Computed values

With PBEsol, we obtain for Fe2AuGa in Fm-3m a formation energy of 0.09 eV per atom.
With PBE+D3, we obtain for In2Ga3AlN6 in Pm (-0.75% biaxial strain in the (001) plane) a theoretical smallest direct gap of 0.541 eV.